At the r2SCAN level, Sr2Pd3Sn4 [Fmmm] shows an interband ε2 (0.5 eV) of 52, an interband ε2 (0.75 eV) of 38, an interband ε2 (1 eV) of 30, an interband ε2 (1.25 eV) of 25, an interband ε2 (1.5 eV) of 26 and an interband ε2 (2 eV) of 22.
At the r2SCAN level, Zn17Pr2 [R-3m] shows a bulk modulus of 91 GPa.
At the r2SCAN level, La2InSbO7 [Imma] shows an electron density of states mass of 0.39 m_e, an effective density of conduction states at 300 K of 6.1e+18 per cm³, a distance to the next conduction band of 1.80 eV, a hole mass of 1.2 m_e, a hole density of states mass of 1.4 m_e and an effective density of valence states at 300 K of 4.3e+19 per cm³.
At the r2SCAN level, MgB2S4O16 [C2/c] shows a shear modulus of 26.8 GPa, a Young's modulus of 64.1 GPa, a Poisson ratio of 0.20, a density of 2.63 g/cm³, a hydrostatic bulk modulus of 33.3 GPa and a universal anisotropy index of 0.81.
At the r2SCAN+U level, PtCoPr2O6 [P21/c] shows a mean Bader basin volume (Pr) of 16.4 Å³, a mean Bader basin volume (Co) of 8.7 Å³, a mean Bader basin volume (Pt) of 12.2 Å³ and a mean Bader basin volume (O) of 11.9 Å³.
According to r2SCAN+rVV10, monoclinic Cr3Te4 has a sizes of spin moments (with spin-orbit coupling, Te) of 0.19 μB and a net spin moment (with spin-orbit coupling) of 10.05 μB per formula unit.
According to r2SCAN with spin–orbit coupling, AgNi8Ca3 [R3m] has a magnetic anisotropy constant of 0.056 MJ/m³, a magnetic anisotropy energy of 0.0075 meV per magnetic atom and a spin magnetisation of 0.16 T.
According to r2SCAN+U, Tl2Fe(SO4)2·6H2O Tutton salt has a bulk modulus of 27 GPa.
At the r2SCAN level, InO(OH) [P213] shows a quadrupole coupling size (H) of 0.122 MHz and a highest NQR line (H) of 0.092 MHz.
At the r2SCAN level, AuZrMg [P63/mmc] shows a mean interband ε2 from 800 to 2500 nm of 26.
At the r2SCAN+U level, CuFeRhO4 [P4122] shows a mean Bader charge (Cu) of 1.16 e, a mean Bader charge (Fe) of 1.90 e, a mean Bader charge (Rh) of 1.38 e and a mean Bader charge (O) of -1.11 e.
At the r2SCAN shifted to the HSE06 gap level, molybdenum trioxide [P63/m] shows a refractive index at 589 nm (across c) of 2.17 and a refractive index at 589 nm (along c) of 2.02. When MoO3 (Pnma) is measured, the refractive index is 2.3.